Within PBEsol+DMFT, Se substituting for S (next to 1 Ag and 3 Ni) in Ni6AgS8 [R-3] (1 in 16) is found to have a largest lasting magnetic moment of any d shell in the paramagnetic regime of 0.149 μB and a largest instantaneous d-shell magnetic moment of 1.085 μB. the LaNiGe3(100) surface [I4mm, #107] (film 4.4 angstroms in thickness) was studied in PBEsol+DMFT, where its largest lasting magnetic moment of any d shell in the paramagnetic regime equals 0.068 μB, its largest instantaneous d-shell magnetic moment equals 0.994 μB and its quasiparticle mass enhancement equals 1.131. the NiAuSn4(101) surface [P4/mmm, #123] (film 7.4 angstroms in thickness) was studied in PBEsol+DMFT, where its largest lasting magnetic moment of any d shell in the paramagnetic regime equals 0.052 μB, its largest instantaneous d-shell magnetic moment equals 0.964 μB and its quasiparticle mass enhancement equals 1.077. Within PBEsol+DMFT, a neutral tantalum-on-tin antisite defect (Ta(Sn)) in Ta2Fe3Sn [P63/mmc, #194] (simulation box of 36 atoms) is found to have a largest lasting magnetic moment of any d shell in the paramagnetic regime of 1.256 μB and a largest instantaneous d-shell magnetic moment of 2.103 μB. Scandium on the magnesium site (Sc(Mg)) in MgVI4 [R-3m, #166] (1 out of 4) was studied in PBEsol+DMFT, where its largest lasting magnetic moment of any d shell in the paramagnetic regime equals 3.015 μB and its largest instantaneous d-shell magnetic moment equals 3.101 μB. Within PBEsol+DMFT, ruthenium on the iron site (Ru(Fe)) (site 1 of 4) in Fe7Pt6Pd [P4/mmm, #123] (x_Ru = 14.3%) is found to have a largest lasting magnetic moment of any d shell in the paramagnetic regime of 2.664 μB and a largest instantaneous d-shell magnetic moment of 2.857 μB. Within PBEsol+DMFT, the LaCoGeN(100) surface [P4/nmm, #129] (film 3.8 angstroms in thickness) is found to have a largest lasting magnetic moment of any d shell in the paramagnetic regime of 0.586 μB, a largest instantaneous d-shell magnetic moment of 1.493 μB and a quasiparticle mass enhancement of 1.794. Within PBEsol+DMFT, modified-fluorite ruthenium dioxide is found to have a largest lasting magnetic moment of any d shell in the paramagnetic regime of 0.527 μB and a largest instantaneous d-shell magnetic moment of 1.675 μB. Within PBEsol+DMFT, the (001) surface of alpha-TeVO4 [P21/c] (6.0 Å film) is found to have a largest lasting magnetic moment of any d shell in the paramagnetic regime of 1.020 μB and a largest instantaneous d-shell magnetic moment of 1.618 μB. Within PBEsol+DMFT, a (101) film of manganese(II) nitride (~11 Å thick, outermost Mn replaced by Fe) is found to have a largest lasting magnetic moment of any d shell in the paramagnetic regime of 3.060 μB and a largest instantaneous d-shell magnetic moment of 3.381 μB. The (100) surface of Pt5Ni4 [C2/m] (8.0 Å film) was studied in PBEsol+DMFT, where its largest lasting magnetic moment of any d shell in the paramagnetic regime equals 0.672 μB, its largest instantaneous d-shell magnetic moment equals 1.071 μB and its quasiparticle mass enhancement equals 1.954. Palladium on the gallium site (Pd(Ga)) in β-gallium(II) sulfide (1 out of 16) was studied in PBEsol+DMFT, where its largest lasting magnetic moment of any d shell in the paramagnetic regime equals 0.105 μB and its largest instantaneous d-shell magnetic moment equals 0.752 μB. Within PBEsol+DMFT, VCoPtPd [I-4m2] is found to have a largest lasting magnetic moment of any d shell in the paramagnetic regime of 0.718 μB and a largest instantaneous d-shell magnetic moment of 1.982 μB. Within PBEsol+DMFT, Mn2CoBi3S6 [C2/m] is found to have a largest lasting magnetic moment of any d shell in the paramagnetic regime of 2.485 μB and a largest instantaneous d-shell magnetic moment of 2.850 μB. the Tl2MnSiSe4(100) surface [I-42m, #121] (film 4.0 angstroms in thickness) was studied in PBEsol+DMFT (remark: not the ground state), where its largest lasting magnetic moment of any d shell in the paramagnetic regime equals 4.808 μB and its largest instantaneous d-shell magnetic moment equals 4.828 μB. Within PBEsol+DMFT, Ti2Ir2Co2ZnGa [P-4m2, #115] is found to have a largest lasting magnetic moment of any d shell in the paramagnetic regime of 0.466 μB and a largest instantaneous d-shell magnetic moment of 1.562 μB. Within PBEsol+DMFT, MnAu5Cu6 [Immm, #71] is found to have a largest lasting magnetic moment of any d shell in the paramagnetic regime of 3.711 μB and a largest instantaneous d-shell magnetic moment of 3.812 μB. VFe2S4 [Cm, #8] was studied in PBEsol+DMFT, where its largest lasting magnetic moment of any d shell in the paramagnetic regime equals 0.451 μB, its largest instantaneous d-shell magnetic moment equals 1.871 μB and its quasiparticle mass enhancement equals 1.564. Within PBEsol+DMFT, a neutral manganese vacancy defect (Vac(Mn)) in LaMn2Al2C [P4/mmm, #123] (simulation box of 24 atoms) is found to have a largest lasting magnetic moment of any d shell in the paramagnetic regime of 2.144 μB and a largest instantaneous d-shell magnetic moment of 2.729 μB. Within PBEsol+DMFT, the (010) surface of Co4Ni [Immm] (7.0 Å film) is found to have a largest lasting magnetic moment of any d shell in the paramagnetic regime of 1.358 μB, a largest instantaneous d-shell magnetic moment of 1.788 μB and a quasiparticle mass enhancement of 3.348. HfZr3Ru4Co16 [P-43m, #215] was studied in PBEsol+DMFT, where its largest lasting magnetic moment of any d shell in the paramagnetic regime equals 0.626 μB, its largest instantaneous d-shell magnetic moment equals 1.573 μB and its quasiparticle mass enhancement equals 1.819. Ti3InS6 [R-3, #148] was studied in PBEsol+DMFT, where its largest lasting magnetic moment of any d shell in the paramagnetic regime equals 0.141 μB, its largest instantaneous d-shell magnetic moment equals 1.481 μB and its quasiparticle mass enhancement equals 1.156. Pd3C [P6322, #182] was studied in PBEsol+DMFT, where its largest lasting magnetic moment of any d shell in the paramagnetic regime equals 0.020 μB, its largest instantaneous d-shell magnetic moment equals 0.833 μB and its quasiparticle mass enhancement equals 1.049. Within PBEsol+DMFT, manganese on the silicon site (Mn(Si)) (site 1 of 3) in SiGe [P63mc, #186] (1 out of 18) is found to have a largest lasting magnetic moment of any d shell in the paramagnetic regime of 4.207 μB and a largest instantaneous d-shell magnetic moment of 4.321 μB. Ti3Pd4 [R-3, #148] was studied in PBEsol+DMFT, where its largest lasting magnetic moment of any d shell in the paramagnetic regime equals 0.264 μB and its largest instantaneous d-shell magnetic moment equals 1.643 μB. Fe2AlGe [Pm-3m] was studied in PBEsol+DMFT, where its largest lasting magnetic moment of any d shell in the paramagnetic regime equals 0.249 μB and its largest instantaneous d-shell magnetic moment equals 1.643 μB. CaPdMnGe2 [I-4m2, #119] was studied in PBEsol+DMFT, where its largest lasting magnetic moment of any d shell in the paramagnetic regime equals 3.193 μB and its largest instantaneous d-shell magnetic moment equals 3.423 μB. Within PBEsol+DMFT, CoCu6Al3 [P3m1, #156] is found to have a largest lasting magnetic moment of any d shell in the paramagnetic regime of 0.473 μB and a largest instantaneous d-shell magnetic moment of 1.466 μB. Within PBEsol+DMFT, mercury on the gallium site (Hg(Ga)) in Co3GaAl2 [P4/mmm, #123] (1 out of 4) is found to have a largest lasting magnetic moment of any d shell in the paramagnetic regime of 0.166 μB and a largest instantaneous d-shell magnetic moment of 1.347 μB. MnRuRhSi [F-43m, #216] was studied in PBEsol+DMFT, where its largest lasting magnetic moment of any d shell in the paramagnetic regime equals 3.610 μB and its largest instantaneous d-shell magnetic moment equals 3.766 μB. Within PBEsol+DMFT, K2MnHgCl6 [P-1] (remark: not the ground state) is found to have a largest lasting magnetic moment of any d shell in the paramagnetic regime of 4.834 μB and a largest instantaneous d-shell magnetic moment of 4.851 μB. Within PBEsol+DMFT, a neutral aluminum vacancy defect (Vac(Al)) in Mn2AlSi [P4/mmm, #123] (simulation box of 32 atoms) is found to have a largest lasting magnetic moment of any d shell in the paramagnetic regime of 2.220 μB and a largest instantaneous d-shell magnetic moment of 2.722 μB.